Calculated properties

Crystal  System  Theory  Remark  Result
O vacancy plus F close to the interface between SiO2 and the (1-100) face of GaN  in the amorphous SiO2, 0.7 Å away from interface 1  HSE  one site in one model; one charge is only metastable; this method missed its lab check  +1/0 trap level above the GaN valence band edge 3.55 eV; +1/-1 trap level above the GaN valence band edge 3.43 eV; 0/-1 trap level above the GaN valence band edge 3.32 eV
clean β-Ga2O3(010) slab  C atom (bonded to 3 H and C) of intact adsorbed EtSH, coverage 0.73 × 10¹⁴ cm⁻²  r2SCAN ΔSCF on r2SCAN+rVV10 geometries  not checked against measurements; the surface is metastable, as it has a lower form; at best metastable, as a reacted form is lower  C 1s ΔBE vs. C bonded to 3 H and C in EtSH gas 0.04 eV; initial-state part of the C 1s shift (relative to C bonded to 3 H and C in gaseous EtSH) 1.38 eV; final-state (screening) part of the C 1s shift (relative to C bonded to 3 H and C in gaseous EtSH) -1.34 eV
WS2 6-layer with stacking sequence AbA/BcB/CaC/BcB/CaC/AbA  stacking listed bottom to top, anions in uppercase  rev-vdW-DF2  not checked against measurements  vertical distance between the adjacent surface atomic planes of layers 1 and 2, counted from the bottom 3.051 angstrom; vertical distance between the adjacent surface atomic planes of layers 2 and 3, counted from the bottom 3.050 angstrom; vertical distance between the adjacent surface atomic planes of layers 3 and 4, counted from the bottom 3.051 angstrom; vertical distance between the adjacent surface atomic planes of layers 4 and 5, counted from the bottom 3.051 angstrom; vertical distance between the adjacent surface atomic planes of layers 5 and 6, counted from the bottom 3.051 angstrom
fluorinated m-HfO2(-111) slab with 18.3 F atoms per nm² of surface  surface F atom (bonded to Hf, and to Al of the adsorbate; 0.5 Å below the adsorbate-free surface's top heavy atom) beside intact adsorbed AlMe2Cl, coverage 0.76 × 10¹⁴ cm⁻²  r2SCAN+rVV10  the surface is metastable, as it has a lower form; a bond of the surface opens  length of the F–Hf bond 2.03 angstrom; F(surface)-Al(adsorbate) bond distance 1.85 angstrom
gas-phase abstraction Al(CH3CH(CH3)O)(CH3)2 + CF3 → Al(CH3CH(CH3)O)(CH2)(CH3) + CHF3  -  ωB97X-D3(BJ)  -  entropy of the doublet transition state relative to the separated reactants at 298 K and 1 bar -177.3 J/(mol K); zero-point vibrational energy contribution to the enthalpy of activation from separated reactants along the doublet path -9.5 kJ/mol
otherwise H-covered Si(110)  band of the Ge-Si stretch of SiH3 bonded to Ge (one mode per cell) at the reacting site before the step SiH3* → SiH* + H2(g) (at two bonded surface atoms (Ge-SiH3 and Ge-H)), 1.3 nm² cell  rev-vdW-DF2  not checked against measurements  integrated IR absorption intensity per cell, polarised along the surface normal 0.0 km/mol
water-induced Si–O bond scission of Si(OH)3-OH in aqueous medium  neat H₂O, associative path, 6 added explicit H₂O  ωB97M-V/SMD//B3LYP-D4  this method missed its lab check; in ωB97M-V/SMD it lies below a neighboring minimum, so is no barrier from that side  G_rel of the Si–O bond-forming, H-transfer transition state TS1 (25 °C, zero at separated reactants) 71.5 kJ/mol
gas-phase dissociative ionization e⁻ + SeCl(OSiMe3) → Se(OSiMe3) + Cl⁺ + 2 e⁻  -  ωB97M-V//ωB97X-D3(BJ)  not checked against measurements  0 K thermochemical threshold energy 15.62 eV
Ni impurity in a Σ3(110) twist boundary of BCC Mo  on Mo sites, solute coverage 4.75 atoms/nm²  r2SCAN + Landauer transport  this method missed its lab check on pure metals' clean boundaries; may not be converged  excess specific resistance relative to the clean boundary 0.012 fΩ m²; RA 0.771 fΩ m²; mean electron reflectivity 47.2 %; Landauer G/A 0.6114 ×10¹⁵ S/m²
single Cr adatom at a triangular-microfacet step edge (B step) on the (111) face of Cu  -  GGA-PBEsol  -  adatom energy at the step bottom relative to the terrace -0.711 eV
amorphous In-Zn oxide (In:Zn = 1:2)  In atom (bonded to 6 O; 3.78 Å from the defect) at interstitial H (charge -1; as H on metal; nearest metals Zn at 1.9 Å, In at 1.9 Å, Zn at 1.9 Å, Zn at 3.2 Å and Zn at 3.2 Å)  r²SCAN  not checked against measurements; a learned potential made the glass; usually not the lowest form at this charge; includes a lasting rearrangement of the glass; without the cell's charged background, about 0.2 eV higher per unit of positive charge; with the core hole its sign may differ  initial-state ΔBE(In 1s) vs. the In mean in the defect-free film -0.32 eV; In 1s binding energy shift in the initial-state approximation, relative to the same atom without the defect -0.18 eV
gaseous VCl3(OtBu)  name: (tert-butoxo)trichlorovanadium  ωB97X-D3(BJ)  -  q_Hirshfeld(V) 0.40 e; lowest Cl Hirshfeld atomic charge -0.16 e; Hirshfeld charge of the most positive chlorine atom -0.12 e; Hirshfeld (stockholder) charge of the t-butoxy moiety 0.04 e; integrated spin density on the V atom (Hirshfeld partitioning) 0.92; lowest Hirshfeld spin population on a single Cl atom 0.00
amorphous ternary oxide containing indium and gallium in a mole ratio of 1 to 2  Ga atom (with a share of the trapped electrons; neighbours O at 1.89, 1.95 and 2.01 Å; nearest metal In at 2.78 Å; 1.53 Å from the defect) at an O vacancy (charge 0; the missing O was bonded to 3 Ga; nearest metals Ga at 1.5 Å, In at 2.2 Å, Ga at 2.8 Å, Ga at 2.9 Å and Ga at 3.4 Å)  r²SCAN  not checked against measurements; a learned potential made the glass; with the core hole its sign may differ  initial-state ΔBE(Ga 1s) vs. the Ga mean in the defect-free film -0.04 eV; Ga 1s binding energy shift in the initial-state approximation, relative to the same atom without the defect -0.11 eV
Si adatom on the Pd-terminated Pd2Si(11-20) surface (Fe2P structure)  bulk-terminated, minimum-surface-energy termination  RPBE  not checked against measurements; this ideal face wouldn't be stable in equilibrium; the crystal distorts easily, so it may depend on the cell  E_f^eff at 300 °C (relative to stoichiometric bulk) 0.22 eV
amorphous ternary oxide containing indium and zinc in a mole ratio of 1 to 3  O atom (bonded to 1 In and 2 Zn; to 1 In and 3 Zn without the defect; 1.47 Å from the defect) at interstitial H (charge +1; as a hydroxyl; nearest metals Zn at 2.4 Å, Zn at 2.4 Å, Zn at 2.5 Å, Zn at 2.5 Å and In at 3.0 Å)  LAK on r2SCAN geometries  such values missed their lab check; a learned potential made the glass; includes a lasting rearrangement of the glass  C_Q (e²qQ/h) of ¹⁷O -2.56 MHz
hafnium-doped, cation-deficient ZnO, hexagonal BN-like polymorph with planarity enforced, 2.08% dopant and 2.08% compensating vacancies on cation sites  stress-free, Zn46HfO48 SQS supercell, one configuration  r2SCAN+rVV10  -  mean q_B(Zn) 1.31 e; mean q_B(Hf) 2.61 e; mean q_B(O) -1.31 e
surface reaction MoOCl4_ad → MoCl4_ad + O_ad on Si-terminated MoSi2(112) (tetragonal phase) in the presence of 6.5 coadsorbed Cl per nm²  supercell area of 1.24 nm²  optB88-vdW//rev-vdW-DF2  the same calculation in rev-vdW-DF2 missed its lab check on clean surfaces' barriers; the surface itself rearranges; the layer rearranges into a higher form than its reference, and a lower one may exist; an adsorbed state may be short-lived; may include a further rebuilding of the surface; the barrier may be far too high, as the top wasn't joined to the reactant; no saddle, as the path falls straight to the products  energy of the highest point on the proposed path relative to the adsorbed reactant 0.61 eV
dissociation of SiClI2* into SiClI* and I* on the Si-terminated HfSi(210) surface (lattice parameters b < c < a)  -  rev-vdW-DF2  -  transition-state Si–I bond length for the bond being broken 3.26 angstrom; TS imaginary mode frequency with a frozen slab (absolute value) 64 cm⁻¹; Bader charge on the adsorbate in the transition state (net) -0.82 e; ZPE difference between transition state and initial state -0.01 eV
hydroxylated α-Al2O3(1-102) slab with a terminal OH density of 4.1 nm⁻² and a bridging OH density of 4.1 nm⁻²  etch step *Al + *OH + HF(g) → *Al-F + H2O(g) (HF turning OH into H2O), cell area 1.22 nm²  r2SCAN+rVV10  not checked against measurements  net energy change from isolated reactants to isolated products -0.27 eV; reaction energy E_rxn (separated reactants to separated products, best of the sites sampled) -0.56 eV; energy of the adsorbed products relative to the separated reactants -2.12 eV
one Nb atom filling a single Al vacancy 4.3 Å beneath the Al/Rh-terminated (110) facet of RhAl  -  RPBE on rescaled rev-vdW-DF2 geometries  the same calculation in rev-vdW-DF2 missed its lab check on pure metals  Nb_Al defect formation energy with chemical potentials from solid Nb and solid Al 1.74 eV
α-cristobalite SiO2(101) with 4.9 Q³ silanols/nm²  C atom (in C12H14O3Y; bonded to 3 H and C; one of 2 alike) of the adsorbed product of the step O-Y(MeCp)2* + O3 → O-Y(MeCp)(MeCpO3)* (earlier: Y(MeCp)3 binds at O-H and loses MeCp as MeCpH), coverage 0.61 × 10¹⁴ cm⁻²  r2SCAN on r2SCAN+rVV10 geometries  the product may have lower forms  Q_Bader of C (ground state) 0.03 e; Bader atomic charge q(C) in the core-hole final state, hole charge counted -1.12 e; Bader electron gain ΔN of the adsorbate in response to core ionization (overestimates the transferred charge) 0.05; peak-to-peak variation of the initial-state carbon 1s shift among like atoms 0.34 eV
A-type La2O3  vacancy-aluminum pair (v_O–Al_La), charge -1, spin 1/2, on the O site with 4 La at a mean 2.39 Å, about Cs symmetry, nucleus: La with 7 O at 2.36 to 2.77 Å, 4.01 Å from the atom with the most spin, mean of 2 alike  r2SCAN on HSE06 geometries  -  Voronoi spin population of the atom 0.003 electrons
Ru(0001), with a quarter layer of O in hcp hollows (2×2)  Cl atom (in Cl3Si; bonded to Si, and to Ru of the surface; one of 4 alike) of the adsorbed product of the step Si2Cl6 → SiCl3* + SiCl3* (SiCl3 = trichlorosilyl), coverage 0.99 per nm²  r2SCAN on r2SCAN+rVV10 geometries  the product may have lower forms  Q_Bader of Cl (ground state) -0.70 e; Bader atomic charge q(Cl) in the core-hole final state, hole charge counted -0.09 e; Bader electron gain ΔN of the adsorbate in response to core ionization (overestimates the transferred charge) 0.66; peak-to-peak variation of the initial-state chlorine 2p3/2 shift among like atoms 0.43 eV
H interstitial in amorphous In-Mg-O (In:Mg = 5:1)  structure 1, 145 atoms per cell  DD-PBE0  a learned potential made the glass; the activation energy is too high, to judge by measurements on In-Ga-Zn oxides  long-range diffusion barrier relative to the most stable site, q = +1 1.33 eV